RbAuCl<sub>3</sub> (I4/mmm, No. 139); PBE; formation enthalpy: -1.06 eV per atom
MnRuOCl<sub>4</sub> (C2/c, No. 15); r2SCAN+U; formation enthalpy: -1.10 eV per atom
Ac<sub>2</sub>NiPdO<sub>6</sub> (R-3, No. 148); PBE+U; formation enthalpy: -2.36 eV per atom
Li<sub>2</sub>GdAu<sub>4</sub> (I4/mmm, No. 139); PBEsol; formation enthalpy: -0.64 eV per atom
Ta<sub>2</sub>VCo<sub>2</sub>Si<sub>3</sub> (Cmcm, No. 63); PBE; formation enthalpy: -0.59 eV per atom
Mn<sub>4</sub>O<sub>5</sub> (P2/c, No. 13); r²SCAN; formation enthalpy: -2.00 eV per atom
Li4NbSe2Cl3 (P63/mmc); r2SCAN+rVV10; formation enthalpy: -1.77 eV per atom
Tl2Zr5Se8Br6 (P-3); r2SCAN+rVV10; formation enthalpy: -1.47 eV per atom
Cr<sub>2</sub>V<sub>3</sub>Se<sub>6</sub> (R3, No. 146); r²SCAN; formation enthalpy: -0.96 eV per atom
LaRh(BO<sub>3</sub>)<sub>2</sub> (R-3, No. 148); r2SCAN+rVV10; formation enthalpy: -2.55 eV per atom
Li3V4As4 (P4mm); r²SCAN; formation enthalpy: -0.57 eV per atom
HfB<sub>2</sub>O<sub>5</sub> (Pnnm, No. 58); r²SCAN; formation enthalpy: -2.89 eV per atom
LiEu<sub>2</sub>GaSn<sub>2</sub> (P3m1, No. 156); r2SCAN+rVV10; formation enthalpy: -0.67 eV per atom
CsIn<sub>4</sub>S<sub>5</sub> (C2/m, No. 12); r²SCAN; formation enthalpy: -0.83 eV per atom
Cs<sub>2</sub>Hg<sub>3</sub>Te<sub>4</sub> (Ibam, No. 72); r2SCAN+rVV10; formation enthalpy: -0.63 eV per atom
Cu2HgSiS4 (Pmn21); r²SCAN; formation enthalpy: -0.49 eV per atom